r²SCAN gives a Pd-for-Co substitution in CoSi2 (space group Fm-3m) (remark: not checked against measurements) a dissolution energy of Pd with elemental bulk Pd and Co as reference states of 0.50 eV.
RPBE on r2SCAN geometries predicts that Cd on Ti's site in TiAlN2 (space group I41/amd) (an ordered alloy) (remark: not checked against measurements) has a dissolution energy of Cd with elemental bulk Cd and Ti as reference states of 5.51 eV.
RPBE on rescaled r2SCAN geometries gives interstitial P in AuAl2 (space group Fm-3m) (most stable site, P takes a site of Au and pushes that atom out, P next to 8 Al, host Au displaced off the lattice sites, P taken from P2 gas) (remark: not checked against measurements; the lowest interstitial has a host atom off its site, which may take a high barrier to reach; in the undisturbed crystal it would dissolve less, bind to vacancies more strongly and perhaps move faster) a solution energy E_sol excluding zero-point energy of 1.18 eV and a solution energy including r2SCAN zero-point energy of 1.20 eV.
r2SCAN+rVV10 on rescaled r2SCAN geometries predicts that a Br interstitial defect in Pd (space group Fm-3m) (lowest-energy site, Br coordinated by 6 Pd, Br from HBr with H2 released) (remark: not checked against measurements; run without spin, though r2SCAN would give the crystal moments; the small cell strains the interstitial, raising its energy) has a solution energy E_sol excluding zero-point energy of 4.43 eV and a solution energy including r2SCAN zero-point energy of 4.45 eV.